First-principles data

[PBE+D3(BJ)] Bi2Te3 (R-3m), sheet, 3 layers: E_vac − E_VBM = 4.93 eV; vs experiment: Bi2Te3 (R-3m): ionisation energy 5.3 eV (photoemission threshold)
[DFT-PBEsol] In5P3Sb2 (I-4m2), (100) surface, 6.5 Å film: E_vac − E_VBM = 4.67 eV
[DFT-PBEsol] orthorhombic lanthanum scandate(1 0 0), 11.5 Å thick layer: E_vac − E_VBM = 5.63 eV
[r²SCAN+rVV10] c-boron phosphide(1 1 0), 16.1 Å thick layer: E_vac − E_VBM = 5.71 eV
[hybrid DFT (HSE06)] Cd3SSeTe(0 1 0) (Cm, no. 8), 8.8 Å thick layer: E_vac − E_VBM = 6.23 eV
[DFT (r2SCAN)] magnesium telluride, slab model of the (10-10) surface, approx. thickness 7 Å, S instead of the outermost Te: E_vac − E_VBM = 5.62 eV
[HSE03] antimony(III) telluride (Pnma, no. 62), two-dimensional (2D) nanosheet, 2-layer: E_vac − E_VBM = 4.79 eV
[DFT-PBEsol] CsLuS2(11-20) (R-3m, no. 166), 8.1 Å thick layer: E_vac − E_VBM = 3.96 eV
[DFT-PBEsol] ordered Sn0.5Si0.5O2(0 1 0) (P21212, no. 18), 7.4 Å thick layer: E_vac − E_VBM = 7.08 eV
[DFT-PBEsol] zinc silicon nitride(11-20) (P3m1, no. 156), 13.8 Å thick layer: E_vac − E_VBM = 4.95 eV
[HSE06@PBE] WSSe, neutral selenium-on-sulfur antisite (SeS) in a sheet, -1% in-plane biaxial strain, 36-atom supercell (remark: doubtful): E_vac − E_VBM = 5.25 eV
[revPBE] rutile tin dioxide(1 0 0), 11.9 Å thick layer: E_vac − E_VBM = 7.93 eV; vs experiment: SnO2 (P42/mnm): ionisation energy 8.6 eV